Calculations on ordered MnSe0.5S0.5 in P-6m2 (transition: Néel) with r²SCAN linear response, Monte Carlo yield an AFM transition temperature T_N from linear-response Jij of 537 K. With HSE06+D3, we obtain for SO3I2Cl in P-1 a calculated band gap of 1.39 eV.